DFT results

Crystal & Symmetry & Method & Remark & Density of states within about 0.2 eV of the Fermi level [states/eV per atom] \\
\hline
FeTiLa₂S₆ & No. 225 & GGA-PBEsol & doubtful & 0.246 \\